At the HISS level, a missing oxygen atom near the interface of o-HfO2(100) on a-SiO2 (1.8 Å into the orthorhombic HfO2 from interface 2, at a site bonded to 3 Hf) (remark: one site in one model; a metastable level in HSE06; not converged with the cell's size; the same calculation in HSE06 missed its lab check) shows a transition level above valence band of orthorhombic HfO2 (0/-1) of 5.99 eV and a transition level above valence band of orthorhombic HfO2 (-1/-2) of 5.86 eV.